Within r2SCAN meta-GGA, SnMg5Y6 [Cmmm, no. 65] is found to have a Fermi-level density of states of 0.88 per eV per atom.

Within r2SCAN shifted to the HSE06 gap, MoSrN3 [P1, no. 1] is found to have a n(0) of 2.86, a high-frequency dielectric constant ε_∞ of 8.16, a refractive index at 589 nm of 3.07, a birefringence in the long-wavelength limit of 0.412, a birefringence (λ = 589 nm) of 0.666 and a photon energy at which the direct absorption coefficient reaches 1 μm⁻¹ of 1.62 eV.

Hg2AgTlF8 [Pmmm, no. 47] was studied in r2SCAN meta-GGA, where its formation enthalpy equals -1.66 eV atom⁻¹.

Within r2SCAN meta-GGA, AlNbNi2 [Fm-3m, no. 225] is found to have a formation enthalpy of -0.45 eV atom⁻¹.